Computed values

r²SCAN+rVV10 gives Ti/C co-substituted wurtzite AlN (2.08% of cation sites Ti, 2.08% of anion sites C) (stress-free, Al47TiCN47 SQS supercell, one configuration) a volume per cation site of 20.86 Å³, a c/a ratio of 1.597 and a mean internal parameter u of 0.3822.

r²SCAN+rVV10 predicts that wurtzite Al0.67Sc0.33N with In on 8.33% of the cation sites (stress-free, one quasi-random Al28Sc16In4N48 cell, lowest unconstrained path found for polarization reversal in 48 formula units) has a volume per cation site (at the transition state) of 24.00 Å³, a c/a ratio (at the transition state) of 1.512 and a theoretical band gap (at the transition state) of 3.10 eV.

r²SCAN+rVV10 predicts that Be-doped, O-deficient tetragonal ZrO2 (P42/nmc) with Be on 3.12% of cation sites and compensating vacancies on 1.56% of O sites (Zr31BeO63 SQS supercell, one configuration, matched to the polar phase's (111) plane at +2% biaxial strain, own lowest-energy orientation) (remark: the tetragonal cell is distorted, and is tetragonal only on average) has a volume per cation site of 34.11 Å³ and a mean in-plane stress (positive if tensile) of 3.0 GPa.

r²SCAN+rVV10 gives polar orthorhombic (Pca21) Hf0.5Zr0.5O2 with Ba on 3.12% of the cation sites and compensating vacancies on 1.56% of the O sites (stress-free, one quasi-random Zr16Hf15BaO63 cell, lowest unconstrained path found for polarization reversal in 32 formula units) a volume per cation site (at the transition state) of 33.58 Å³ and a theoretical band gap (at the transition state) of 4.38 eV.

r²SCAN+rVV10 predicts that zinc blende AlN doped with 4.17% Yb on the cation sites (stress-free, Al46Yb2N48 SQS supercell, one configuration) has a volume per cation site of 21.26 Å³.

r²SCAN+rVV10 gives Sc-doped, O-deficient tetragonal HfO2 (P42/nmc) with Sc on 6.25% of cation sites and compensating vacancies on 1.56% of O sites (Hf30Sc2O63 SQS supercell, one configuration, matched to the polar phase's (111) plane at -2% biaxial strain, own lowest-energy orientation) (remark: the tetragonal cell is distorted, and is tetragonal only on average) a volume per cation site of 33.07 Å³ and a mean in-plane stress (positive if tensile) of -0.4 GPa.

r²SCAN+rVV10 gives wz-GaN:Sr,Sn with 25% Sr and 25% Sn as percentages of all cation sites (cell relaxed to zero stress, single Ga24Sr12Sn12N48 SQS, lowest-energy polarization inversion path found with no imposed uniformity, 48 f.u.) a volume per cation site (at the transition state) of 29.08 Å³ and a c/a ratio (at the transition state) of 1.579.

r²SCAN+rVV10 gives wurtzite AlN with Y on 16.7% of the cation sites ((0001) film at +1% biaxial strain, one quasi-random Al40Y8N48 cell, uniform polarization reversal through the layered hexagonal structure) a volume per cation site (at the transition state) of 21.10 Å³, a c/a ratio (at the transition state) of 1.412 and a theoretical band gap (at the transition state) of 2.50 eV.

r²SCAN+rVV10 predicts that polar orthorhombic (Pca21) ZrO2 with Mg on 3.12% of the cation sites and compensating vacancies on 1.56% of the O sites (Zr31MgO63 SQS supercell, one configuration, matched to the polar phase's (001) plane at +1% biaxial strain, own lowest-energy orientation) has a volume per cation site of 34.18 Å³ and a mean in-plane stress (positive if tensile) of 2.3 GPa.

r²SCAN+rVV10 gives zinc blende AlN doped with Hf on 6.25% of cation sites, charge-compensated by cation vacancies on 2.08% of cation sites (stress-free, Al44Hf3N48 SQS supercell, one configuration) a volume per cation site of 21.36 Å³.

r²SCAN+rVV10 predicts that Lu-substituted wurtzite AlN (33.3% cation-site substitution) ((0001) film, -3% biaxial strain, Al32Lu16N48 SQS cell, homogeneous polarization switching via the h-BN-like structure) has a volume per cation site (at the transition state) of 22.80 Å³, a c/a ratio (at the transition state) of 1.589 and a theoretical band gap (at the transition state) of 2.61 eV.

r²SCAN+rVV10 gives Sc-substituted wurtzite AlN (20.8% cation-site substitution) (stress-free, Al38Sc10N48 SQS supercell, one configuration) a volume per cation site of 22.16 Å³, a c/a ratio of 1.565 and a mean internal parameter u of 0.3885.

r²SCAN+rVV10 gives non-polar orthorhombic (Pbcn) HfO2 with La on 12.5% of the cation sites and Ta on 12.5% of the cation sites (stress-free, one quasi-random Hf24La4Ta4O64 cell) a volume per cation site of 36.36 Å³.

r²SCAN+rVV10 predicts that ZrO2:(Y,Ta) in the polar Pca2₁ phase, on 6.25% and 6.25% of cation sites respectively ((001) film, equibiaxial strain +2%, one SQS realization, cell contents Zr28Y2Ta2O64) has a volume per cation site of 35.00 Å³, a mean polar displacement of the anions from their fluorite sites of 0.257 Å and a mean in-plane stress (positive if tensile) of 7.7 GPa.

r²SCAN+rVV10 gives La–Y co-doped polar o-phase Hf0.5Zr0.5O2 (Pca2_1) with La on 6.25% and Y on 6.25% of cation sites, compensated by vacancies on 3.12% of O sites (cell relaxed to zero stress, single Hf14Zr14La2Y2O62 SQS, lowest-energy polarization inversion path found with no imposed uniformity, 32 f.u.) (remark: the saddle is unconfirmed) a volume per cation site (at the transition state) of 34.58 Å³ and a theoretical band gap (at the transition state) of 3.69 eV.

r²SCAN+rVV10 gives layered hexagonal phase of AlN with silicon on 12.5% of the cation sites and a compensating cation-vacancy concentration of 4.17% of those sites, constrained to stay flat (stress-free, Al40Si6N48 SQS supercell, one configuration) a volume per cation site of 19.04 Å³ and a c/a ratio of 1.268.

r²SCAN+rVV10 predicts that Sc-substituted wurtzite AlN (25% cation-site substitution) ((0001) film, -1% biaxial strain, Al36Sc12N48 SQS cell, homogeneous polarization switching via the h-BN-like structure) has a volume per cation site (at the transition state) of 19.86 Å³, a c/a ratio (at the transition state) of 1.416 and a theoretical band gap (at the transition state) of 2.03 eV.

r²SCAN+rVV10 gives Al–Sc co-doped polar o-phase HfO2 (Pca2_1) with Al on 3.12% and Sc on 3.12% of cation sites, compensated by vacancies on 1.56% of O sites (cell relaxed to zero stress, single Hf30AlScO63 SQS, lowest-energy polarization inversion path found with no imposed uniformity, 32 f.u.) a volume per cation site (at the transition state) of 32.70 Å³ and a theoretical band gap (at the transition state) of 4.11 eV.

r²SCAN+rVV10 predicts that antipolar orthorhombic Pbca Hf0.5Zr0.5O2 with a silicon cation fraction of 6.25% (Hf15Zr15Si2O64 SQS supercell, one configuration, matched to the polar phase's (111) plane at +1% biaxial strain, own lowest-energy orientation) has a volume per cation site of 33.49 Å³ and a mean in-plane stress (positive if tensile) of 5.2 GPa.

r²SCAN+rVV10 predicts that HfO2:(Al,Ta) in the polar Pca2₁ phase, on 12.5% and 12.5% of cation sites respectively (stress-free, one Hf24Al4Ta4O64 SQS, homogeneous ferroelectric reversal, oxygen shifting across the cation planes via the Pbcm phase) has a volume per cation site (at the transition state) of 31.40 Å³ and a theoretical band gap (at the transition state) of 3.86 eV.

r²SCAN+rVV10 gives (Zn, O)-codoped rock-salt AlN with 8.33% of the cations replaced by Zn and 8.33% of the anions by O (stress-free, Al44Zn4N44O4 SQS supercell, one configuration) a volume per cation site of 16.69 Å³.

r²SCAN+rVV10 predicts that polar orthorhombic (Pca21) ZrO2 with Ca on 9.38% of the cation sites and compensating vacancies on 4.69% of the O sites (stress-free, one Zr29Ca3O61 SQS, homogeneous ferroelectric reversal, oxygen shifting across the cation planes via the Pbcm phase) (remark: the polar phase is strongly distorted; includes an atom's hop to another site) has a volume per cation site (at the transition state) of 34.03 Å³ and a theoretical band gap (at the transition state) of 3.91 eV.

r²SCAN+rVV10 gives sphalerite-type GaN with 2.08% Be occupancy of the cation sites and 2.08% O occupancy of the anion sites (stress-free, Ga47BeN47O SQS supercell, one configuration) a volume per cation site of 22.48 Å³.

r²SCAN+rVV10 gives rock salt GaN with Dy on 33.3% of the cation sites (stress-free, one quasi-random Ga32Dy16N48 cell) a volume per cation site of 23.89 Å³.

r²SCAN+rVV10 predicts that Y-substituted wurtzite Ga0.75Sc0.25N (12.5% cation-site substitution) (stress-free, single Ga30Sc12Y6N48 special quasirandom structure, collective polarization reversal through the hexagonal-BN-like intermediate) has a volume per cation site (at the transition state) of 24.55 Å³, a c/a ratio (at the transition state) of 1.324 and a theoretical band gap (at the transition state) of 1.80 eV.

r²SCAN+rVV10 gives Lu-substituted Ga0.75Sc0.25N in the layered hexagonal phase, kept flat, with Lu at 8.33% cation-site occupancy (stress-free, Ga32Sc12Lu4N48 SQS supercell, one configuration) a volume per cation site of 23.82 Å³ and a c/a ratio of 1.323.

r²SCAN+rVV10 predicts that Lu-substituted wurtzite Al0.67Sc0.33N (8.33% cation-site substitution) (stress-free, single Al28Sc16Lu4N48 special quasirandom structure, collective polarization reversal through the hexagonal-BN-like intermediate) has a volume per cation site (at the transition state) of 22.88 Å³, a c/a ratio (at the transition state) of 1.272 and a theoretical band gap (at the transition state) of 1.68 eV.

r²SCAN+rVV10 gives layered Al-doped Pca2₁ HfO2, Al on 6.25% of cation sites filling adjacent cation planes ⊥ b in turn, with compensating vacancies on 1.56% of O sites (unclamped Hf30Al2O63 supercell, homogeneous polarization inversion that interconverts the polar and nonpolar layers) (remark: another path to the same state is lower) a volume per cation site (at the transition state) of 34.68 Å³ and a theoretical band gap (at the transition state) of 4.44 eV.

r²SCAN+rVV10 predicts that polar orthorhombic (Pca21) ZrO2 with Ca on 3.12% of the cation sites and compensating vacancies on 1.56% of the O sites ((111) layer, -2% biaxial strain, one quasi-random Zr31CaO63 structure, lowest polarization-inversion path found with no constraint on the path, 32 formula units) has a volume per cation site (at the transition state) of 33.54 Å³ and a theoretical band gap (at the transition state) of 4.20 eV.

r²SCAN+rVV10 predicts that polar orthorhombic ZrO2 (space group 29) with a cation-site Ge fraction of 3.12% (stress-free, Zr31GeO64 SQS supercell, one configuration) has a volume per cation site of 33.85 Å³ and a mean polar displacement of the anions from their fluorite sites of 0.264 Å.

r²SCAN+rVV10 predicts that polar orthorhombic (Pca21) HfO2 with In on 6.25% of the cation sites and compensating vacancies on 1.56% of the O sites (fully relaxed at zero stress, one Hf30In2O63 special quasirandom structure, uniform switching path that exchanges the polar and spacer layers) (remark: another path to the same state is lower) has a volume per cation site (at the transition state) of 35.42 Å³ and a theoretical band gap (at the transition state) of 3.85 eV.

r²SCAN+rVV10 gives wurtzite Al0.83Sc0.17N with Lu on 12.5% of the cation sites (stress-free, one quasi-random Al34Sc8Lu6N48 cell, uniform polarization reversal through the layered hexagonal structure) a volume per cation site (at the transition state) of 22.15 Å³, a c/a ratio (at the transition state) of 1.280 and a theoretical band gap (at the transition state) of 2.19 eV.